First-principles data

Crystal	Space group	Method	Remark	Theoretical band gap Eg [eV]	observed
YMgTiS4	Imma	HSE06	-	1.72	-
trigonal CdPmTlCl6	P-31c	r2SCAN+rVV10	4f levels left out	3.91	-
trigonal AlAu6Y2	P-3m1	r2SCAN	-	0.00	-
orthorhombic InMgFrF6	Imma	HSE06	-	6.81	-
RbNiFeF6	P312	HSE06	-	4.38	-
monoclinic Ga2MgTe2Se2	C2	r2SCAN+rVV10	-	2.01	-
WO3	Cmcm	GW (G0W0@r2SCAN)	-	3.01	WO3 (phase not stated): band gap 2.6 eV (direct)
tetragonal Ga2Ni9Te	P4/mmm	r2SCAN	-	0.00	-